Simulation summary

Task: estimate the DFT-r2SCAN result for Zr2Hf6C4N in #12.
Answer: mean distance from Hf to its 3 nearest neighbours 2.267 Å and mean distance from Zr to its 3 nearest neighbours 2.302 Å